Calculated properties

the isolated Co(CO)(NO)(py) complex splitting into Co(CO)(NO) and pyridine (py: pyridine) was studied in r2SCAN-D4//ωB97X-D3(BJ) (remark: not checked against measurements), where its dissociation energy at 0 K equals 1.52 eV.
the gas-phase dissociation LaH(NEtMe)2 → La(NEtMe)2 + H was studied in B2GP-PLYP-D3(BJ)//ωB97X-D3(BJ) (remark: not checked against measurements), where its dissociation energy at 0 K equals 2.83 eV.
the reaction ZrCl3(NSi2H6)(g) → ZrCl3(g) + NSi2H6(g) was studied in CCSD(T)//ωB97X-D3(BJ) (remark: not checked against measurements), where its dissociation energy at 0 K equals 4.76 eV.
the gas-phase dissociation Co(CO)2(NO)(SMe2) → Co(CO)2(SMe2) + NO was studied in PBE0-D3(BJ)//ωB97X-D3(BJ) (remark: not checked against measurements), where its dissociation energy at 0 K equals 1.88 eV.